Computed values

1. orthorhombic Y2CoSi3 (Fmmm): r²SCAN EFG Vzz (Co) 3.31 ×10²¹ V/m², (Vxx − Vyy)/Vzz at the Co site 0.47, magnitude of e²qQ/h at the Co site 33.6 MHz, max. NQR freq. (Co) 7.04 MHz
2. tetragonal BaFeRuAs2 (I-4m2): r²SCAN DOS(EF) 0.21 per eV per atom